DFT results

Compound & System & Theory & Remark & Result \\
\hline
amorphous In-Ga oxide (In:Ga = 1:1) & In atom (bonded to 6 O; to 7 O without the defect; 2.05 Å from the defect) at an O vacancy (charge +2; the missing O was bonded to 3 In and 1 Ga; nearest metals In at 2.0 Å, In at 2.1 Å, Ga at 2.3 Å, In at 2.5 Å and Ga at 3.3 Å) & LAK on r2SCAN geometries & such values missed their lab check, which had only other elements; a learned potential made the glass & quadrupole coupling constant C_Q of ¹¹⁵In 144 MHz \\
amorphous oxide of In and Zn in the atomic ratio 2:1 & In atom (bonded to 6 O at 2.06 to 2.40 Å), quenched sample no. 5, free of defects & LAK on r2SCAN geometries & such values missed their lab check, which had only other elements; a learned potential made the glass; the sign means little, as η is near 1 & quadrupole coupling constant C_Q of ¹¹⁵In 228 MHz \\
a-InGaZnO (In:Ga:Zn = 3:1:1) & In atom (bonded to 6 O; 3.21 Å from the defect) at interstitial H (charge -1; as a hydroxyl; nearest metals Zn at 2.3 Å, In at 2.4 Å, In at 2.5 Å, In at 3.0 Å and In at 3.2 Å) & LAK on r2SCAN geometries & such values missed their lab check, which had only other elements; a learned potential made the glass; it may ionize in a larger cell; metals trap two of the electrons, and in HSE06 such forms are almost never as stable as charge +1 & quadrupole coupling constant C_Q of ¹¹⁵In 259 MHz \\
amorphous In-Ga oxide (In:Ga = 2:1) & In atom (bonded to 5 O; 3.88 Å from the defect) at an O vacancy holding two H (charge +2; as one H on metal and a hydroxyl; the missing O was bonded to 1 In and 2 Ga; nearest metals Ga at 2.0 Å, Ga at 2.1 Å, In at 2.4 Å, In at 3.0 Å and Ga at 3.7 Å) & HSE06 on r2SCAN geometries & such values missed their lab check, which had only other elements; a learned potential made the glass & quadrupole coupling constant C_Q of ¹¹⁵In 137 MHz \\
amorphous oxide of In and Zn in the atomic ratio 5:1 & In atom (bonded to 5 O; 3.36 Å from the defect) at an O vacancy with one H 2.8 Å away (charge -1; as H on metal; the missing O was bonded to 3 In; the metals nearest to the vacant site are In at 1.5 Å, In at 1.9 Å, In at 2.3 Å, In at 2.8 Å and In at 3.4 Å) & HSE06 on r2SCAN geometries & such values missed their lab check, which had only other elements; a learned potential made the glass; metals trap two of the electrons, and in HSE06 such forms are almost never as stable as charge +1; the sign means little, as η is near 1 & quadrupole coupling constant C_Q of ¹¹⁵In 107 MHz \\
a-InGaZnO (In:Ga:Zn = 3:1:2) & In atom (bonded to 6 O; 3.95 Å from the defect) at interstitial H (charge -1; as a hydroxyl; nearest metals Ga at 2.3 Å, In at 2.6 Å, In at 2.8 Å, In at 2.8 Å and Ga at 3.0 Å) & HSE06 on r2SCAN geometries & such values missed their lab check, which had only other elements; a learned potential made the glass; it may ionize in a larger cell; metals trap two of the electrons, and in HSE06 such forms are almost never as stable as charge +1 & quadrupole coupling constant C_Q of ¹¹⁵In -96 MHz \\
amorphous In-Ga-Zn oxide (In:Ga:Zn = 4:1:1) & In atom (bonded to 6 O; 2.58 Å from the defect) at interstitial H (charge +1; as a hydroxyl; nearest metals In at 2.4 Å, In at 2.6 Å, In at 2.7 Å, Ga at 2.8 Å and Ga at 2.8 Å) & r²SCAN & such values missed their lab check, which had only other elements; a learned potential made the glass; includes a lasting rearrangement of the glass & quadrupole coupling constant C_Q of ¹¹⁵In -47 MHz; electric-field-gradient (EFG) asymmetry η 0.69 \\
amorphous oxide of In and Zn in the atomic ratio 1:2 & In atom (bonded to 5 O; to 6 O without the defect; 2.65 Å from the defect) at an O vacancy holding one H (charge +1; as H on metal; the missing O was bonded to 3 In and 2 Zn; nearest metals Zn at 1.9 Å, In at 2.1 Å, In at 2.5 Å, In at 2.7 Å and Zn at 2.7 Å) & LAK on r2SCAN geometries & such values missed their lab check, which had only other elements; a learned potential made the glass & quadrupole coupling constant C_Q of ¹¹⁵In 289 MHz \\
amorphous In-Ga-Zn oxide (In:Ga:Zn = 1:4:1) & In atom (bonded to 6 O; 3.93 Å from the defect) at an O vacancy (charge 0; the missing O was bonded to 2 Ga; nearest metals Ga at 1.7 Å, Ga at 1.7 Å, Zn at 2.7 Å, Ga at 2.9 Å and Zn at 3.1 Å) & r²SCAN & such values missed their lab check, which had only other elements; a learned potential made the glass & quadrupole coupling constant C_Q of ¹¹⁵In 105 MHz; electric-field-gradient (EFG) asymmetry η 0.71 \\
amorphous oxide of In and Ga in the atomic ratio 3:1 & In atom (bonded to 6 O; 3.39 Å from the defect) at an O vacancy holding two H (charge 0; as two H on metals; the missing O was bonded to 3 In and 1 Ga; nearest metals Ga at 2.1 Å, In at 2.2 Å, In at 2.2 Å, In at 2.3 Å and In at 3.6 Å) & HSE06 on r2SCAN geometries & such values missed their lab check, which had only other elements; a learned potential made the glass & quadrupole coupling constant C_Q of ¹¹⁵In 254 MHz \\
a-InGaZnO (In:Ga:Zn = 10:1:1) & In atom (bonded to 6 O at 2.09 to 2.49 Å), quenched sample no. 6, free of defects & r2SCAN with semicore states & such values missed their lab check, which had only other elements; a learned potential made the glass & quadrupole coupling constant C_Q of ¹¹⁵In 285 MHz \\
a-InGaZnO (In:Ga:Zn = 5:1:6) & In atom (bonded to 6 O; 2.90 Å from the defect) at interstitial H (charge +1; as a hydroxyl; nearest metals Ga at 2.6 Å, In at 2.7 Å, In at 2.8 Å, In at 2.9 Å and Zn at 3.3 Å) & LAK on r2SCAN geometries & such values missed their lab check, which had only other elements; a learned potential made the glass & quadrupole coupling constant C_Q of ¹¹⁵In -299 MHz \\
a-InGaZnO (In:Ga:Zn = 2:1:3) & In atom (bonded to 6 O; 3.31 Å from the defect) at interstitial H (charge -1; as H on metal; nearest metals Zn at 1.6 Å, In at 1.9 Å, In at 3.1 Å, In at 3.3 Å and Zn at 3.5 Å) & LAK on r2SCAN geometries & such values missed their lab check, which had only other elements; a learned potential made the glass; usually not the lowest form at this charge & quadrupole coupling constant C_Q of ¹¹⁵In 221 MHz \\
amorphous In-Ga-Zn oxide (In:Ga:Zn = 3:2:1) & In atom (bonded to 5 O and 1 H; to 6 O without the defect; 2.23 Å from the defect) at interstitial H (charge -1; as H on metal; nearest metals In at 1.8 Å, In at 2.2 Å, Ga at 3.0 Å, Zn at 3.6 Å and In at 3.7 Å) & HSE06 on r2SCAN geometries & such values missed their lab check, which had only other elements; a learned potential made the glass; usually not the lowest form at this charge; includes a lasting rearrangement of the glass & quadrupole coupling constant C_Q of ¹¹⁵In -248 MHz \\
non-crystalline In$_{2}$O$_{3}$ & In atom (bonded to 5 O; 3.30 Å from the defect) at interstitial H (charge -1; as H on metal; nearest metals In at 1.9 Å, In at 2.0 Å, In at 2.8 Å, In at 3.0 Å and In at 3.3 Å) & LAK on r2SCAN geometries & such values missed their lab check, which had only other elements; a learned potential made the glass; usually not the lowest form at this charge & quadrupole coupling constant C_Q of ¹¹⁵In 200 MHz \\
a-InGaZnO (In:Ga:Zn = 2:3:1) & In atom (with a share of the trapped electrons; neighbours O at 2.17, 2.20 and 2.29 Å; nearest metal In at 2.92 Å; 4.08 Å from the defect) at an O vacancy holding one H (charge -1; as H on metal; the missing O was bonded to 2 In and 2 Ga; nearest metals Ga at 1.8 Å, In at 2.4 Å, Ga at 2.5 Å, In at 3.1 Å and In at 3.3 Å) & r²SCAN & such values missed their lab check, which had only other elements; a learned potential made the glass; it may ionize in a larger cell; metals trap two of the electrons, and in HSE06 such forms are almost never as stable as charge +1 & quadrupole coupling constant C_Q of ¹¹⁵In -314 MHz; electric-field-gradient (EFG) asymmetry η 0.57 \\